First-principles data

clean Mo(110), Cl atom (bonded to Al) of intact adsorbed AlCl3, θ = 0.89 nm⁻² by RPBE ΔSCF on r²SCAN+rVV10 geometries (remark: not checked against measurements; at best metastable, as a reacted form is lower; a charge-transfer final state, so the main line may lie higher) -> ΔEB(Cl 2p3/2) relative to Al-bonded Cl in AlCl₃ gas with the surface's pre-adsorption work function added -3.20 eV
amorphous SiO₂ with a surface OH density of 4.1 nm⁻², Cl atom (bonded to Al; accepting an H bond from O; one of 3 alike) of intact adsorbed AlCl3, θ = 0.69 nm⁻² by PBEsol ΔSCF on r²SCAN+rVV10 geometries (remark: not checked against measurements; one small patch, and a learned potential made the glass; the surface is metastable, as it has a lower form) -> Cl 2p3/2 XPS chemical shift referenced to the Cl atom bonded to Al in the free AlCl₃ molecule -1.31 eV
hydroxylated MgO(111) (13.1 bridging OH/nm²), Cl atom (bonded to Si; accepting 2 H bonds from O; one of 2 alike) of intact adsorbed SiCl4, θ = 1.09 nm⁻² by r²SCAN ΔSCF on r²SCAN+rVV10 geometries (remark: not checked against measurements; a bond of the surface opens) -> Cl 2p3/2 XPS chemical shift referenced to the Cl atom bonded to Si in the free SiCl₄ molecule -5.29 eV, initial-state component of the Cl 2p3/2 binding energy shift with respect to Cl bound to Si in gaseous SiCl₄ -4.10 eV, electronic relaxation part of the chlorine 2p3/2 XPS shift, referenced to Cl attached to Si in SiCl₄ vapour -1.19 eV
bare NiSi(010), in the setting Pnma, whose b is the shortest axis, Cl atom (bonded to Si, and to Ni of the surface) of intact adsorbed SiMe3Cl, coverage 0.89 per nm² by RPBE ΔSCF on r²SCAN+rVV10 geometries (remark: not checked against measurements; the thin slab distorts; the surface is metastable, as it has a lower form; at best metastable, as a reacted form is lower) -> core-level Cl 2p3/2 binding-energy shift (relative to Cl bonded to Si in gaseous SiMe3Cl, after adding the adsorbate-free surface's work function) -0.79 eV
amorphous HfO2 with 6.7 OH per nm², Cl atom (bonded to Al; accepting an H bond from O; one of 2 alike) of intact adsorbed AlCl3, coverage 0.84 per nm² by HSE06 ΔSCF on r²SCAN+rVV10 geometries (remark: not checked against measurements; one small patch, and a learned potential made the glass; a bond of the surface opens) -> Cl 2p3/2 XPS chemical shift referenced to the Cl atom bonded to Al in the free AlCl₃ molecule -2.28 eV
Al₂O₃(0001) (α phase, clean surface), Cl atom (bonded to Al of the surface) of the adsorbed product of the step MoCl5 → MoCl4* + Cl*, θ = 0.73 nm⁻² by HSE06 ΔSCF on r²SCAN+rVV10 geometries (remark: not checked against measurements; the product may have lower forms) -> Cl 2p3/2 XPS chemical shift referenced to the Cl atom bonded to H in the free HCl molecule -3.92 eV
clean Cu(111), Cl atom (in Cl5Si2; bonded to Si; Cl-Si 2.07 Å) of reacted Si2Cl6 (split into Cl5Si2 (on Cu) and Cl (on Cu)), θ = 1.14 nm⁻² by PBEsol ΔSCF on r²SCAN+rVV10 geometries (remark: not checked against measurements; other products may be lower) -> ΔEB(Cl 2p3/2) relative to Si-bonded Cl in Si₂Cl₆ gas with the surface's pre-adsorption work function added -1.93 eV
bare Si(100), with buckled dimers (p(2×2)), Cl atom (in Cl2MoO; bonded to Mo; Cl-Mo 2.32 Å) of reacted MoOCl4 (split into Cl2MoO (on Si) and 2 × Cl (on Si)), coverage 0.85 per nm² by r²SCAN ΔSCF on r²SCAN+rVV10 geometries (remark: not checked against measurements; other products may be lower; less sure, as electrons probably drifted into a level that the hole pulls down) -> Cl 2p3/2 XPS chemical shift referenced to the Cl atom bonded to Mo in the free MoOCl₄ molecule -1.52 eV, electronic relaxation part of the chlorine 2p3/2 XPS shift, referenced to Cl attached to Mo in MoOCl₄ vapour -1.91 eV